First-principles data

formula	space group	system	method	result	experiment
HfGeTe4	Cmc21	neutral Ge interstitial, 36-atom cell, from the pure elements	MACE-MPA-0+D3(BJ) (machine-learned potential)	defect formation enthalpy ΔH_f 1.23 eV	-
trigonal CuInSe2	P3m1	-	GGA-PBEsol	calculated E_g 0.00 eV	CuInSe2 (phase not stated): band gap 1.01 eV (300 K, slightly Cu-poor, about 23% Cu)